Calculated properties

With PBE+D3, we obtain for bcc indium (remark: doubtful: it includes the strain energy of another functional's geometry) a total-energy difference E − E_I-43m of 5.22 meV per atom.
Calculations on diamond cubic silicon [#227] with PBE yield a total-energy difference E − E_I-43m of -81.12 meV per atom.